Computed values

crystal & space group & functional & result \\
\hline
C$_{12}$H$_{12}$Cl$_{4}$CuN$_{2}$ & P$\bar{1}$ & r²SCAN+rVV10 & ⟨q$_{Bader}$⟩(N) -1.37 e; ⟨q$_{Bader}$⟩(H) 0.20 e; ⟨q$_{Bader}$⟩(Cu) 0.96 e; ⟨q$_{Bader}$⟩(C) 0.16 e; ⟨q$_{Bader}$⟩(Cl) -0.65 e \\
Ni5Cu & Amm2 & r2SCAN & ⟨q$_{Bader}$⟩(Ni) -0.01 e; ⟨q$_{Bader}$⟩(Cu) 0.03 e \\
Ho$_{4}$O$_{7}$BCl & P2$_{1}$/c & r2SCAN & ⟨q$_{Bader}$⟩(Ho) 2.20 e; ⟨q$_{Bader}$⟩(B) 2.41 e; ⟨q$_{Bader}$⟩(O) -1.49 e; ⟨q$_{Bader}$⟩(Cl) -0.80 e \\
Au$_{2}$PtPd$_{5}$ & Pbam & r2SCAN & ⟨q$_{Bader}$⟩(Pd) 0.08 e; ⟨q$_{Bader}$⟩(Pt) -0.15 e; ⟨q$_{Bader}$⟩(Au) -0.11 e \\
PdRhTiGe & I$\bar{4}$m2 & r2SCAN & ⟨q$_{Bader}$⟩(Ti) 1.47 e; ⟨q$_{Bader}$⟩(Rh) -0.68 e; ⟨q$_{Bader}$⟩(Pd) -0.58 e; ⟨q$_{Bader}$⟩(Ge) -0.21 e \\
Ni$_{7}$Hf$_{3}$Si$_{4}$ & C2/m & r2SCAN & ⟨q$_{Bader}$⟩(Hf) 1.71 e; ⟨q$_{Bader}$⟩(Ni) -0.56 e; ⟨q$_{Bader}$⟩(Si) -0.29 e \\
Bi$_{2}$RuZr$_{3}$Sc$_{3}$ & P$\bar{6}$2m & r2SCAN & ⟨q$_{Bader}$⟩(Sc) 1.37 e; ⟨q$_{Bader}$⟩(Zr) 0.90 e; ⟨q$_{Bader}$⟩(Ru) -3.03 e; ⟨q$_{Bader}$⟩(Bi) -1.88 e \\
CrP$_{2}$O$_{6}$ & C2/c & r²SCAN+U & ⟨q$_{Bader}$⟩(Cr) 1.55 e; ⟨q$_{Bader}$⟩(P) 3.89 e; ⟨q$_{Bader}$⟩(O) -1.55 e \\
AuTiZr$_{2}$ & Ama2 & r2SCAN & ⟨q$_{Bader}$⟩(Zr) 0.80 e; ⟨q$_{Bader}$⟩(Ti) 0.80 e; ⟨q$_{Bader}$⟩(Au) -2.40 e \\
La$_{3}$O$_{7}$P & C2/m & r2SCAN & ⟨q$_{Bader}$⟩(La) 2.17 e; ⟨q$_{Bader}$⟩(P) 3.85 e; ⟨q$_{Bader}$⟩(O) -1.48 e \\
SnLiRbSb$_{2}$ & I$\bar{4}$m2 & r²SCAN+rVV10 & ⟨q$_{Bader}$⟩(Rb) 0.77 e; ⟨q$_{Bader}$⟩(Li) 0.87 e; ⟨q$_{Bader}$⟩(Sn) 0.16 e; ⟨q$_{Bader}$⟩(Sb) -0.90 e \\
IrAg$_{3}$I$_{2}$Cl$_{6}$ & C2/m & r²SCAN+rVV10 & ⟨q$_{Bader}$⟩(Ag) 0.58 e; ⟨q$_{Bader}$⟩(Ir) 1.17 e; ⟨q$_{Bader}$⟩(I) -0.13 e; ⟨q$_{Bader}$⟩(Cl) -0.44 e \\
TaPdAu2 & P21/m & r2SCAN & ⟨q$_{Bader}$⟩(Ta) 1.38 e; ⟨q$_{Bader}$⟩(Pd) -0.41 e; ⟨q$_{Bader}$⟩(Au) -0.49 e \\
Sc2Zr2BiAs & I4mm & r2SCAN & ⟨q$_{Bader}$⟩(Sc) 1.42 e; ⟨q$_{Bader}$⟩(Zr) 0.52 e; ⟨q$_{Bader}$⟩(Bi) -1.89 e; ⟨q$_{Bader}$⟩(As) -1.99 e \\
CuAg$_{2}$RbBr$_{4}$ & Pmn2$_{1}$ & r²SCAN+rVV10 & ⟨q$_{Bader}$⟩(Rb) 0.84 e; ⟨q$_{Bader}$⟩(Ag) 0.47 e; ⟨q$_{Bader}$⟩(Cu) 0.53 e; ⟨q$_{Bader}$⟩(Br) -0.58 e \\
Sr$_{5}$As$_{3}$O$_{12}$F apatite & - & r2SCAN & ⟨q$_{Bader}$⟩(Sr) 1.68 e; ⟨q$_{Bader}$⟩(As) 2.78 e; ⟨q$_{Bader}$⟩(O) -1.32 e; ⟨q$_{Bader}$⟩(F) -0.87 e \\
CaTcO3 & Pnma & r2SCAN & ⟨q$_{Bader}$⟩(Ca) 1.60 e; ⟨q$_{Bader}$⟩(Tc) 2.09 e; ⟨q$_{Bader}$⟩(O) -1.23 e \\
Y2Au3Sn & Pmm2 & r2SCAN & ⟨q$_{Bader}$⟩(Y) 1.79 e; ⟨q$_{Bader}$⟩(Au) -1.10 e; ⟨q$_{Bader}$⟩(Sn) -0.30 e \\
AgBa$_{6}$P$_{2}$ & P$\bar{3}$1m & r²SCAN+rVV10 & ⟨q$_{Bader}$⟩(Ba) 1.03 e; ⟨q$_{Bader}$⟩(Ag) -1.84 e; ⟨q$_{Bader}$⟩(P) -1.95 e \\
C9H3BCl4F2N2 & P-1 & r²SCAN+rVV10 & ⟨q$_{Bader}$⟩(C) 0.28 e; ⟨q$_{Bader}$⟩(H) 0.15 e; ⟨q$_{Bader}$⟩(B) 2.43 e; ⟨q$_{Bader}$⟩(N) -1.50 e; ⟨q$_{Bader}$⟩(Cl) -0.17 e; ⟨q$_{Bader}$⟩(F) -0.86 e \\
ZnSrF$_{4}$ & P2$_{1}$/c & r2SCAN & ⟨q$_{Bader}$⟩(Sr) 1.74 e; ⟨q$_{Bader}$⟩(Zn) 1.51 e; ⟨q$_{Bader}$⟩(F) -0.81 e \\
Sn$_{3}$Rh$_{4}$Sb & Pm & r2SCAN & ⟨q$_{Bader}$⟩(Rh) -0.64 e; ⟨q$_{Bader}$⟩(Sn) 0.68 e; ⟨q$_{Bader}$⟩(Sb) 0.51 e \\
Ag$_{2}$RuLa$_{6}$ & P2$_{1}$/c & r2SCAN & ⟨q$_{Bader}$⟩(La) 0.78 e; ⟨q$_{Bader}$⟩(Ru) -1.67 e; ⟨q$_{Bader}$⟩(Ag) -1.51 e \\
TlCuPuS3 & Cmcm & r2SCAN & ⟨q$_{Bader}$⟩(Tl) 0.68 e; ⟨q$_{Bader}$⟩(Cu) 0.48 e; ⟨q$_{Bader}$⟩(Pu) 1.90 e; ⟨q$_{Bader}$⟩(S) -1.02 e \\
Sn$_{4}$Cu$_{3}$RuLa$_{2}$ & P$\bar{4}$m2 & r2SCAN & ⟨q$_{Bader}$⟩(La) 1.53 e; ⟨q$_{Bader}$⟩(Ru) -0.80 e; ⟨q$_{Bader}$⟩(Cu) -0.42 e; ⟨q$_{Bader}$⟩(Sn) -0.24 e \\
Mn$_{3}$NiO$_{8}$ & R$\bar{3}$m & r²SCAN+U & ⟨q$_{Bader}$⟩(Ni) 1.53 e; ⟨q$_{Bader}$⟩(Mn) 1.99 e; ⟨q$_{Bader}$⟩(O) -0.94 e \\
Ga$_{4}$Pd$_{2}$Y$_{3}$ & C2/m & r2SCAN & ⟨q$_{Bader}$⟩(Y) 1.69 e; ⟨q$_{Bader}$⟩(Pd) -1.32 e; ⟨q$_{Bader}$⟩(Ga) -0.61 e \\
Ni$_{3}$La$_{4}$Sb$_{8}$ & P$\bar{4}$m2 & r²SCAN+rVV10 & ⟨q$_{Bader}$⟩(La) 1.51 e; ⟨q$_{Bader}$⟩(Ni) -0.37 e; ⟨q$_{Bader}$⟩(Sb) -0.62 e \\
Ni2Cu8Zn & C2/m & r2SCAN & ⟨q$_{Bader}$⟩(Ni) -0.12 e; ⟨q$_{Bader}$⟩(Cu) 0.00 e; ⟨q$_{Bader}$⟩(Zn) 0.27 e \\
C$_{17}$H$_{11}$AuClN$_{5}$Pt & Cmc2$_{1}$ & r²SCAN+rVV10 & ⟨q$_{Bader}$⟩(Pt) 0.82 e; ⟨q$_{Bader}$⟩(Au) 0.50 e; ⟨q$_{Bader}$⟩(C) 0.27 e; ⟨q$_{Bader}$⟩(N) -1.34 e; ⟨q$_{Bader}$⟩(H) 0.12 e; ⟨q$_{Bader}$⟩(Cl) -0.56 e \\
Sr4CrRe2O12 & R-3m & r²SCAN+U & ⟨q$_{Bader}$⟩(Sr) 1.66 e; ⟨q$_{Bader}$⟩(Cr) 1.91 e; ⟨q$_{Bader}$⟩(Re) 2.94 e; ⟨q$_{Bader}$⟩(O) -1.20 e \\
CrRu3Si2 & P4/mmm & r2SCAN & ⟨q$_{Bader}$⟩(Cr) 0.84 e; ⟨q$_{Bader}$⟩(Ru) -0.83 e; ⟨q$_{Bader}$⟩(Si) 0.83 e \\